single Zr adatom on θ-TaN(0001), with a full layer of NH in the places of the next N; rev-vdW-DF2 (remark: it has partly or wholly broken a bond of the surface; an idealized termination); minimum adatom–H distance in the ground-state adsorption geometry 1.96 angstrom; vertical distance above the outermost atom of the clean surface, at the minimum-energy site 0.26 angstrom; Bader charge at the preferred adsorption site 2.05 e; size of the adatom's Hirshfeld spin moment at its lowest-energy binding site 0.00 Bohr magnetons
single Bi adatom on H/Ru(0001) (θ_H = 1 ML in fcc hollows); r²SCAN+rVV10; minimum adatom–H distance at the TS of the lowest-barrier hop 2.31 angstrom; height h at the TS of the most favorable hop, above the top atom of the clean surface 1.31 angstrom; q_Bader(TS), lowest-barrier hop 0.46 e; magnitude of the adatom's Hirshfeld magnetic moment (spin only) at the easiest hop's transition state 0.00 Bohr magnetons
isolated Re adatom on fully H-terminated diamond(111), one H per top C atom; r²SCAN+rVV10; minimum adatom–H distance at the TS of the lowest-barrier hop 1.65 angstrom; height h at the TS of the most favorable hop, above the top atom of the clean surface 0.76 angstrom; q_Bader(TS), lowest-barrier hop 0.70 e; magnitude of the adatom's Hirshfeld magnetic moment (spin only) at the easiest hop's transition state 0.98 Bohr magnetons